DFT results

We ran DFT-HSE06 on a neutral Nb vacancy (VNb) (site 3 of 3) in TiNb5Mo6 in Immm, No. 71 (supercell size: 24 atoms) and found that its N(E) within ~0.4 eV of E_F is 0.792 states/eV per atom.
We ran AM05 on Ti2WPd3Ge3 in Amm2 and found that its N(E) within ~0.4 eV of E_F is 0.752 states/eV per atom.
When a Zr substitutional on Sr (ZrSr) in Sr2Ag3GaAl4 in P-4m2, No. 115 (dopant: Zr, 25%) is calculated with DFT-PBEsol, the N(E) within ~0.4 eV of E_F is 0.433 states/eV per atom.
When a Ru substitutional on Fe (RuFe) in TiFeO4 in I-4m2, No. 119 (sublattice concentration 1/5) is calculated with r2SCAN+rVV10 (remark: doubtful), the N(E) within ~0.4 eV of E_F is 0.116 states/eV per atom, the spin polarization near E_F is 75.74 %, the total magnetization of the cell is 14 Bohr magnetons and the highest spin magnetic moment among all atomic sites is 3.466 Bohr magnetons.
When Zr2InN in P63/mmc is calculated with rMS-RPBEl, the N(E) within ~0.4 eV of E_F is 0.401 states/eV per atom.
When YbCoIn5 in P4/mmm, No. 123 is calculated with DFT-PBEsol (remark: doubtful: the average over energy may be far from the value at the Fermi level itself, and can even change the other way), the N(E) within ~0.4 eV of E_F is 1.457 states/eV per atom.
We ran DFT-PBEsol on MoTi2Al3 in Pm, No. 6 and found that its N(E) within ~0.4 eV of E_F is 0.763 states/eV per atom.
When Ba6Cu3AlGa20 in C222, No. 21 is calculated with DFT-PBEsol (remark: doubtful), the N(E) within ~0.4 eV of E_F is 0.351 states/eV per atom.